First-principles data

| Formula | Symmetry | System | Functional | Average nearest-neighbor outward relaxation at the defect site [angstrom] | Largest host-atom relaxation distance [angstrom] |
|---|---|---|---|---|---|
| InGaAs2 | P3m1 | neutral As vacancy (next to 1 Ga and 3 In), 36-atom cell | r²SCAN | -0.214 | 0.494 |
| ordered MgS0.25Se0.75 | Pm, no. 6 | neutral vacancy on the S sublattice, cell size N_atoms = 32 | PBEsol | -0.203 | 0.325 |
| YInV2O8 | I-4, no. 82 | neutral vacancy on the vanadium sublattice (site 1 of 2), cell size N_atoms = 24 | r²SCAN | 0.209 | 0.288 |
| ordered Mg0.5Zn0.5F2 | Cmmm, no. 65 | neutral vacancy on the Mg sublattice, cell size N_atoms = 24 | LDA | 0.128 | 0.159 |
| ordered W0.5Mo0.5Se2 | P-6m2, no. 187 | neutral vacancy on the Mo sublattice, cell size N_atoms = 24 | PBE+D3(BJ) | -0.069 | 0.069 |
| ScYSi2O7 | C2, no. 5 | neutral vacancy on the Si sublattice, cell size N_atoms = 33 | r²SCAN | 0.220 | 0.701 |
| Na3CaYSe4 | P-43m, no. 215 | neutral vacancy on the Y sublattice, cell size N_atoms = 36 | r²SCAN | 0.577 | 0.577 |
| ordered Sn0.3Ge0.6Si0.1 | Cm, no. 8 | neutral vacancy on the Sn sublattice (site 3 of 3), cell size N_atoms = 30 | PBE | -0.494 | 0.524 |
| SnGe5 | P3m1 | neutral Sn vacancy, 24-atom cell | r²SCAN | -0.289 | 0.449 |
| LaSi2TaO8 | I-4m2 | neutral La vacancy, 48-atom cell | r²SCAN | -0.034 | 0.167 |
| WSiC2 | P3m1, no. 156 | neutral antisite Si on the W sublattice (site 1 of 2), cell size N_atoms = 32 | PBEsol | -0.222 | 0.268 |
| LiAg3O2 | Ibam, no. 72 | neutral antisite Li on the Ag sublattice (8-fold site), cell size N_atoms = 24 | PBE | -0.231 | 0.235 |